Computed values

1. LiPd2Si in Fm-3m: GGA-PBEsol volume 12.7 A^3/atom
2. orthorhombic MnFeNiO<sub>4</sub> in Imma, orthorhombic: GGA-PBEsol volume 9.9 A^3/atom